Formula & Space group & Method & Theoretical Eg (insulating spin channel) [eV] \\
\hline
NiCoAsO₆ & #163 & r2SCAN+U & 2.05 \\
Rb₂CoMnS₄ & #70 & r2SCAN+rVV10 & 2.48 \\
RbTcCl₆ & #166 & r2SCAN+rVV10 & 1.33 \\
Rb₃Na₂GaF₉ & #164 & DFT-r2SCAN & 7.56 \\
K₃Ca₄F₁₂ & #204 & DFT-r2SCAN & 7.78 \\
AgCu₂SnF₈ & #12 & r2SCAN+U & 1.65 \\
CaGaF₆ & #225 & DFT-r2SCAN & 8.15 \\
Li₄AlRhO₆ & #5 & DFT-r2SCAN & 3.13 \\